First-principles data

When a shorted capacitor of polar (Pca21) Hf0.5Zr0.5O2 (001) between Mo(110) electrodes (8 cation planes thick, ordered alloy, bcc Mo strained to fit the film, abrupt single-domain model, polarization counted from cubic fluorite, with Al in place of the metal of the electrode's first plane at its top interface, polarized toward the top interface, at the interface that the polarization points away from) is calculated with r2SCAN+rVV10 (remark: not checked against measurements), the number of contacts from film Zr to electrode Mo, normalized by interface area is 13.9 per nm², the shortest contact distance between film Zr and electrode Mo atoms is 2.94 Å and the average Zr(film)–Mo(electrode) contact distance is 3.38 Å.